First-principles data

Within rigid-ion Morse (force field), the barium strontium oxide BaSr2O3 [P-3m1] (uniaxially strained by -3% along [0001]) (remark: without LO-TO splitting) is found to have a highest optical phonon frequency at Γ of 455 cm⁻¹.

the tungsten molybdenum chromium nitride WMo6CrN8 [Pm] (-1% (001) biaxial strain) was studied in PET-OMat-S (machine-learned potential), where its E(ε) − E(0) equals 4.283 meV atom⁻¹ and its ⟨σ∥⟩ (tension positive) equals -7.064 GPa.

Cr2PBi [P-6m2] was studied in PW91, where its DOS within ~0.2 eV of EF equals 0.542 states/eV per atom, its Fermi-surface average of vF equals 3.544 10⁵ m/s, its spin polarization near EF equals 3.35 % and its largest on-site spin moment equals 2.772 μ_B.

Within PET-OMat-S (machine-learned potential), Mn4SiGe3 [R3] is found to have a G_VRH of 85.61 GPa, a Young's modulus (Voigt–Reuss–Hill average) of 204.5 GPa, a C11 of 228.7 GPa, a C12 of 56.90 GPa, a C13 of 50.15 GPa and a C33 of 231.4 GPa.

A freestanding sheet of Mo2SSe3 (+0.75% equibiaxial in-plane strain) was studied in CHGNet 0.3.0 (machine-learned potential), where its minimum optical phonon frequency ω_min at the Γ point (imaginary modes negative) equals 100.1 cm⁻¹.

the scandium tantalum niobium oxide Sc2TaNbO8 [I-4] (-3% (001) biaxial strain) was studied in r²SCAN, where its unit-cell parameter a equals 4.845 Å, its unit-cell parameter c equals 10.69 Å, its mass per unit volume equals 6.506 g/cm3, its ⟨dNN⟩ equals 1.909 Å, its shortest center-to-vertex distance in the Ta coordination polyhedron equals 1.877 Å and its first-shell Ta bond distance (max.) equals 1.877 Å.

the cadmium mercury beryllium sulfide CdHgBe2S4 [P3m1] (uniaxially strained by -0.75% along [0001]) was studied in PBE+rVV10L, where its cell volume per atom equals 19.7 Å^3/atom.

In5Sb4Bi [R3m] (+0.8% biaxial strain in the (0001) plane) was studied in GGA-PBEsol, where its strain component in the direction normal to (0001) equals -0.506 %.

Within PET-OMAD-S+D3(BJ) (machine-learned potential), Al2PSb [P3m1] (uniaxially strained by -1% along [11-20]) is found to have a minimum optical phonon frequency ω_min at the Γ point (imaginary modes negative) of 60.39 cm⁻¹.

the strontium gadolinium oxide SrGd2O4 [Pnma] was studied in PBE+U, where its heat of formation equals -3.63 eV/atom.

A freestanding sheet of InTe (indium monotelluride) was studied in GGA-PBE, where its average two-dimensional elastic modulus E2D equals 40.69 N/m.

Within r²SCAN, CsKCr4O9 [C2/m] is found to have a net magnetization of 0.53 μB per atom.

intermetallic FeCoPd [P3m1] (uniaxially strained by +2% along [0001]) was studied in RPBE, where its DOS within ~0.2 eV of EF equals 1.211 states/eV per atom, its Fermi-surface average of vF equals 2.417 10⁵ m/s, its spin polarization near EF equals -74.58 % and its largest on-site spin moment equals 2.761 μ_B.

Within SevenNet-0 (machine-learned potential), Ga3P2Sb [P3m1] (on the lattice of Ga3As2Sb) is found to have a C44 of 21.14 GPa, a Hill-averaged Poisson ratio of 0.187, a longitudinal wave velocity of the polycrystalline aggregate of 3.623 km s⁻¹, a polycrystalline transverse sound velocity of 2.249 km s⁻¹ and a Debye temperature derived from elastic moduli of 250.2 K.

post-perovskite calcium iridate (at a pressure of 8 GPa) was studied in GGA-PBE, where its first-shell O bond distance (max.) equals 2.044 Å and its volumetric change equals -4.499 %.

Within r²SCAN, the calcium beryllium arsenide CaBe2As2 [P-3m1] (uniaxially strained by +2% along [0001]) is found to have a computed band gap Eg of 0.97 eV.